DFT results

Q: What does HSE06 give for near-interface W_In plus H in an a-HfO2/a-In3GaZn2O8 stack (d_int = 1.3 Å (in a-In3GaZn2O8, from interface #1)) (remark: one site in one model; one charge is only metastable; the glass itself may hold the carrier; includes a wider rearrangement of the stack; this method missed its lab check)?
A: The (+2/+1) charge transition level above the VBM of amorphous In3GaZn2O8 is 2.37 eV.

Q: What does TASK give for near-interface Sn_In plus H in an a-Al2O3/a-In3GaZn2O8 stack (d_int = 0.0 Å (in a-Al2O3, from interface #1)) (remark: one site in one model; a metastable level in HSE06; the glass itself may hold the carrier; the same calculation in HSE06 missed its lab check)?
A: The (+1/0) charge transition level above the VBM of amorphous In3GaZn2O8 is 1.62 eV.